With rev-vdW-DF2, we obtain for HfHCpN adsorbed on Hf/N-terminated HfN(100) a hafnium–hydrogen bond length in the adsorbate of 1.94 Å and a hafnium–nitrogen bond length in the adsorbate of 1.92 Å.